DFT results

## As2AuSb (C2/m, monoclinic)
r2SCAN results
PDOS(E_F) of gold 5d orbitals per eV per atom of Au: 0.12
PDOS(E_F) of antimony 5s orbitals per eV per atom of Sb: 0.040
PDOS(E_F) of antimony 5p orbitals per eV per atom of Sb: 0.48
PDOS(E_F) of arsenic 4s orbitals per eV per atom of As: 0.030
PDOS(E_F) of arsenic 4p orbitals per eV per atom of As: 0.16

## Cr3MnNi12 (P4/mmm, tetragonal)
r2SCAN results
Cr–Ni nearest-neighbor distance: 2.49 Å
Mn–Ni nearest-neighbor distance: 2.50 Å

## LaSc2Pd9 (P4/mmm)
r2SCAN results
colour parameter L*: 80
a* value: -3
b*: -4
metric chroma C*_ab: 5

## Cl4H2ScY (P-6m2, hexagonal)
r2SCAN+rVV10 results
average Y Bader charge: 2.03 e
average Sc Bader charge: 1.93 e
average H Bader charge: -0.59 e
average Cl Bader charge: -0.70 e

## Cs3H9Mn2 (P63/mmc, hexagonal)
r2SCAN results
effective mass of electrons in the (001) plane: 8.9 m0
effective mass of electrons along the crystallographic c axis: 2.1 m0

## Sr3GaAlSi2 (Imm2)
r2SCAN results
volume-normalised absorption cross-section of a small spherical particle in water over 400–700 nm: 12 μm²/μm³
volume-normalised absorption cross-section of a small spherical particle in water over 700–1350 nm: 4.3 μm²/μm³

## BiBr6MgNa (P-31c, trigonal)
r2SCAN+rVV10 results
V_zz(Na): -0.048 ×10²¹ V/m²
asymmetry parameter of the electric field gradient at Na: 0.00
Na quadrupolar coupling constant C_Q (absolute value): 0.119 MHz
highest ν_NQR(Na): 0.060 MHz
V_zz(Bi): 1.85 ×10²¹ V/m²
asymmetry parameter of the electric field gradient at Bi: 0.00

## Ca3Ag4Zn4 (C2/m)
r2SCAN results
volume-normalised absorption cross-section of a small spherical particle in water over 400–700 nm: 25 μm²/μm³
volume-normalised absorption cross-section of a small spherical particle in water over 700–1350 nm: 2.9 μm²/μm³

## BaCo4DyO7 (Cmc21, orthorhombic)
HSE06 results
remark: 4f levels left out
theoretical direct band gap: 2.17 eV

## Br6NiRbTl (P312, trigonal)
r2SCAN+U+rVV10 results
magnetic moment: 0.22 μB/atom

## KO6Pt3 (Cmmm, orthorhombic)
r2SCAN results
cell volume per atom: 12.2 Å3/atom

## Ba2MnSi2O7 (C2/c)
r2SCAN+U results
electron effective mass along b: 0.44 m0
electron effective mass in a direction tilted 13 degrees from the c axis: 0.47 m0
m_n* at 13° to the bc-plane normal: 0.49 m0